{"formula": "InGaZnO4 in the amorphous state", "case": "Ga atom (bonded to 4 O at 1.80 to 1.91 Å), pristine, quenched model 8", "xc": "HSE06 on r2SCAN geometries", "remark": "such values missed their lab check; a learned potential made the glass; the sign means little, as η is near 1", "⁷¹Ga quadrupolar coupling constant C_Q [MHz]": -17.0}